Within rev-vdW-DF2, an ordered monolayer of the carboxylic acid C12H25NO2 (R-COOH → RCOO* + ½ H2, R = 11-aminoundecyl) on bare Ir(111) (3.93 molecules per nm², 1 per cell) (remark: this kind of calculation missed its lab check; such changes were mostly too negative) is found to have a work function change upon coating of -2.86 eV.
Within r2SCAN molecular dynamics, one impact of a neutral 25 eV Ar atom on a-SiO2 surface with 4.1 Si-CH3 moieties per nm² (impinging along the normal, 0.1 Å off the middle of the widest gap between top atoms, lateral distances 1.83 Å to O sitting 1.7 Å below the top and 1.53 Å to O sitting 2.5 Å below the top, 0 K slab, when the force on the projectile peaks) (remark: one trajectory, not a mean; a learned potential made the glass) is found to have a force acting on the projectile of 24.3 eV/Å, a distance from the impinging particle to its closest silicon neighbor of 1.76 angstrom and a projectile depth coordinate measured from the host's highest atom (positive into the solid) of 2.41 angstrom.